DFT results

Within HSE, Y₂NiZnO₆ (space group R-3, #148) is found to have a calculated band gap of 2.60 eV.